Computed values

Formula & Space group & Functional & Volume [Å³ per atom] \\
\hline
VAsTe & Immm, No. 71 & DFT (r2SCAN) & 19.9 \\
La₂Ni₃PtSi₄ & P4̄m2, No. 115 & DFT-PBEsol & 16.1 \\
La₂Rh₂In & Cmce, No. 64 & DFT (r2SCAN) & 23.8 \\
Ba4Al4P4ON & Cmmm & r2SCAN-L & 24.2 \\
TiMo₂NbC₄ & C2/m, No. 12 & DFT-PBEsol & 10.3 \\
Ti3Rh2Pt2 & C2/m & PET-OMat-S (machine-learned potential) & 15.3 \\
BaBi₃ & C2/m, No. 12 & MACE-MPA-0 (machine-learned potential) & 38.6 \\
Sc₆PAs₅ & C2/m, No. 12 & PET-OMat-S (machine-learned potential) & 20.4 \\